We ran HSE06 on Mg8Zn2S8TeSe (No. 8) (remark: doubtful: it includes the strain energy of another functional's geometry) and found that its ΔE_mix vs. R3m Mg4ZnS4Se and R3m Mg4ZnS4Te is 0.412 meV atom⁻¹.